DFT results

| formula | symmetry | case | functional | remark | result |
|---|---|---|---|---|---|
| Si | Fd-3m | interstitial As at the 90° Shockley partial, Burgers vector 1/6⟨112⟩, line along ⟨110⟩, glide plane (111), core structure: glide set, with the single-period reconstruction, one defect per 15.4 Å of line | dielectric-dependent r2SCAN hybrid on r2SCAN geometries | the same calculation in r2SCAN missed its lab check; the clean core has a lower form, which was corrected for | segregation energy to the dislocation for charge state 0, sign chosen so that positive means attraction 2.61 eV |
| SiC | F-43m | S on C's site at the Si core of the Lomer edge dislocation, Burgers vector 1/2⟨110⟩, line along ⟨110⟩, glide plane (001), core structure: 5/7 ring, one defect per 12.3 Å of line | r²SCAN | this method missed its lab check in Si; may be much too strong, as the cell's other dislocations add to the shear; the crystal between the cell's cores is strongly sheared | segregation energy to the dislocation for charge state +2, sign chosen so that positive means attraction 2.86 eV |
| Nb | Im-3m | O interstitial at the 1/2⟨111⟩ edge dislocation, slip vector 1/2⟨111⟩ on (110), line sense along ⟨112⟩, one defect per 8.0 Å of dislocation length | GGA-PBEsol | the same calculation in r2SCAN missed its lab check in other metals | segregation energy to the dislocation, sign chosen so that positive means attraction 0.25 eV |
| Ge | Fd-3m | helium interstitial at the Lomer edge dislocation, Burgers vector 1/2⟨110⟩, line along ⟨110⟩, glide plane (001), core structure: 5/7 ring, one defect per 16.1 Å of line | r²SCAN | this method missed its lab check in Si; the clean dislocation would itself be charged; the crystal between the cell's cores is strongly sheared | segregation energy to the dislocation for charge state 0, sign chosen so that positive means attraction 0.56 eV |
| AlN | P6_3mc | Al-site Y at a full basal ⟨a⟩ screw dislocation, Burgers vector 1/3⟨11-20⟩, line along ⟨11-20⟩, core structure: shuffle set, in the middle of a six-membered ring, one defect per 12.4 Å of line | r²SCAN | this method missed its lab check in Si | defect–dislocation interaction energy, attraction counted as positive, Fermi energy 0.28 eV above the valence band edge 2.10 eV; defect–dislocation interaction energy, attraction counted as positive, Fermi energy 4.6 eV above the valence band edge 2.10 eV |
| OZn | P6_3mc | O-site vacancy at the core of an a-type threading edge dislocation, Burgers vector 1/3⟨11-20⟩, line along [0001], glide plane (1-100), core structure: 8 ring, one defect per 10.4 Å of line | HSE06 on r2SCAN geometries | the same calculation in r2SCAN missed its lab check in Si | segregation energy to the dislocation for charge state +2, sign chosen so that positive means attraction 2.02 eV; segregation energy to the dislocation for charge state 0, sign chosen so that positive means attraction 1.39 eV |
| AsGa | F-43m | Ni interstitial at the Ga core of the vacancy-type Frank partial, b = 1/3⟨111⟩, line direction ⟨110⟩, stacking fault on (111), lowest-energy core structure found, one defect per 16.0 Å of dislocation line | r²SCAN | this method missed its lab check in Si; includes the potential of a charged line, which depends on the cell | defect–dislocation interaction energy, attraction counted as positive, Fermi energy 0.09 eV above the valence band edge 1.15 eV; defect–dislocation interaction energy, attraction counted as positive, Fermi energy 0.85 eV above the valence band edge 0.96 eV |
| SZn | F-43m | copper on the zinc sublattice at the S-core 30° Shockley partial dislocation, Burgers vector 1/6⟨112⟩, line along ⟨110⟩, glide plane (111), core structure: glide set, unreconstructed, one defect per 15.2 Å of line | r²SCAN | this method missed its lab check in Si; includes the potential of a charged line, which depends on the cell | segregation energy to the dislocation for charge state +1, sign chosen so that positive means attraction 1.52 eV; segregation energy to the dislocation for charge state -1, sign chosen so that positive means attraction -0.30 eV |